DFT results

HgZn₂SeTe₂ (P3m1), -3.6% biaxial strain in the (0001) plane by PBE+D3 => energy relative to the unstrained cell 20.77 meV/atom, mean in-plane stress, positive in tension -3.348 GPa
trigonal Te (P3221), -0.8% biaxial strain in the (0001) plane by PET-MAD-S 1.6+D3(BJ) (machine-learned potential) => energy relative to the unstrained cell 0.272 meV/atom, mean in-plane stress, positive in tension -0.158 GPa
Sn₄Ge₃C (P4̄3m), -1.2% uniaxial strain along [111] by GGA-PBEsol => energy relative to the unstrained cell 1.198 meV/atom, uniaxial stress, positive in tension -1.177 GPa
NiAs-type MoN (P63/mmc), +2.25% uniaxial strain along [0001] by GGA-PBEsol (remark: doubtful) => energy relative to the unstrained cell 10.10 meV/atom
NaLiCrO₄ (Cmcm), +2.25% shear strain between [001] and [100] by optB88-vdW => energy relative to the unstrained cell 0.593 meV/atom, shear stress 0.664 GPa
Ba₂TiSnO₆ (Pmm2), -0.8% uniaxial strain along [001] by rigid-ion Morse (force field) (remark: doubtful) => energy relative to the unstrained cell 0.492 meV/atom, uniaxial stress, positive in tension -1.475 GPa
Ba₂NbTiO₆ (P4/mmm), -2% biaxial strain in the (110) plane by PET-OMAD-S (machine-learned potential) => energy relative to the unstrained cell 11.67 meV/atom, mean in-plane stress, positive in tension -7.385 GPa
GeSi2O6 (C222), +2% uniaxial strain along [100] by rigid-ion Morse (force field) => energy relative to the unstrained cell 2.192 meV/atom, uniaxial stress, positive in tension 2.379 GPa
hexagonal diamond (carbon), +0.8% biaxial strain in the (0001) plane by r²SCAN => energy relative to the unstrained cell 2.833 meV/atom, mean in-plane stress, positive in tension 10.34 GPa
CdZnSn2Sb4 (I-4), -2% uniaxial strain along [100] by MACE-MPA-0 (machine-learned potential) => energy relative to the unstrained cell 0.875 meV/atom, uniaxial stress, positive in tension -0.395 GPa
CuZn₄ (C2/m), +3% uniaxial strain along [100] by GGA-PBE (remark: doubtful) => energy relative to the unstrained cell 4.816 meV/atom
alpha-quartz silica, -1% biaxial strain in the (0001) plane by non-SCC DFTB (tight binding) => energy relative to the unstrained cell 0.583 meV/atom, mean in-plane stress, positive in tension -0.784 GPa
AgLiS (Cmcm), +2% biaxial strain in the (010) plane by PET-OMAD-S (machine-learned potential) => energy relative to the unstrained cell 1.972 meV/atom, mean in-plane stress, positive in tension 0.803 GPa
ordered Ge₀.₂₅Si₀.₇₅ (R3m), +2.4% biaxial strain in the (0001) plane, other dimensions held by GFN1-xTB (tight binding) => energy relative to the unstrained cell 14.50 meV/atom, mean in-plane stress, positive in tension 3.964 GPa
PbRu3O8 (C2/m), -2% uniaxial strain along [001] by MACE-MPA-0 (machine-learned potential) => energy relative to the unstrained cell 1.344 meV/atom, uniaxial stress, positive in tension -1.764 GPa
LaYAl2O6 (R32), +2.4% biaxial strain in the (0001) plane by MACE-MPA-0 (machine-learned potential) => energy relative to the unstrained cell 16.69 meV/atom, mean in-plane stress, positive in tension 10.01 GPa
ZrSi₅N₈ (I4̄), +1.6% uniaxial strain along [100] by PET-OMAD-S (machine-learned potential) => energy relative to the unstrained cell -0.643 meV/atom, uniaxial stress, positive in tension -0.740 GPa
ordered Mg₀.₆Zn₀.₄O (R3̄m), +2.25% shear strain between [1-100] and [11-20] by rigid-ion Morse (force field) => energy relative to the unstrained cell 1.568 meV/atom, shear stress 2.389 GPa
Ga₇P₆As (R3m), +2.25% shear strain between [0001] and [1-100] by PET-MAD-S 1.6 (machine-learned potential) => energy relative to the unstrained cell 1.373 meV/atom, shear stress 0.962 GPa
hcp palladium, +2% biaxial strain in the (10-10) plane, other dimensions held by GFN1-xTB (tight binding) => energy relative to the unstrained cell 11.46 meV/atom, mean in-plane stress, positive in tension 5.559 GPa
SiGe (Pmm2), +2.4% biaxial strain in the (001) plane by Tersoff (force field) => energy relative to the unstrained cell 11.13 meV/atom, mean in-plane stress, positive in tension 3.400 GPa
1T-SnSSe, -2.4% biaxial strain in the (0001) plane by PBE+D3(BJ) => energy relative to the unstrained cell 11.96 meV/atom, mean in-plane stress, positive in tension -3.457 GPa
wolframite nickel tungstate, +1.5% biaxial strain in the (001) plane, other dimensions held by PET-OMat-S (machine-learned potential) => energy relative to the unstrained cell 5.094 meV/atom, mean in-plane stress, positive in tension 4.651 GPa
antiperovskite Ca₃SnO (Pm3̄m), +4.5% shear strain between [001] and [110] by GGA-PBEsol => energy relative to the unstrained cell 7.344 meV/atom, shear stress 2.424 GPa
ZnPbO₂ (P4mm), +2% uniaxial strain along [100] by optB88-vdW => energy relative to the unstrained cell -0.343 meV/atom, uniaxial stress, positive in tension -0.185 GPa
NbCoPb (F-43m), +4.5% biaxial strain in the (110) plane by PET-OMAD-S (machine-learned potential) => energy relative to the unstrained cell 44.24 meV/atom, mean in-plane stress, positive in tension 8.534 GPa
CoCu (C2/m), +2.25% shear strain between [001] and [010] by EAM (force field) => energy relative to the unstrained cell 1.012 meV/atom, shear stress 1.255 GPa
ordered Ta₀.₅Nb₀.₅Co₃ (P4/mmm), +2.25% shear strain between [110] and [001] by GGA-PBE => energy relative to the unstrained cell 3.194 meV/atom, shear stress 3.775 GPa
ordered Ta₀.₂₅Nb₀.₇₅C (Pmmm), -1.5% uniaxial strain along [001] by r²SCAN (remark: doubtful) => energy relative to the unstrained cell 3.738 meV/atom
Ba2STe (R-3m), +0.75% biaxial strain in the (0001) plane by r²SCAN => energy relative to the unstrained cell 0.671 meV/atom, mean in-plane stress, positive in tension 0.432 GPa
potassium hexafluorohafnate (C2/c), -1% biaxial strain in the (001) plane by GGA-PBEsol => energy relative to the unstrained cell 0.875 meV/atom, mean in-plane stress, positive in tension -0.851 GPa
ordered In₀.₅Ga₁.₅O₃ (Cm), +3% biaxial strain in the (001) plane by GGA-PBE => energy relative to the unstrained cell 17.46 meV/atom, mean in-plane stress, positive in tension 7.838 GPa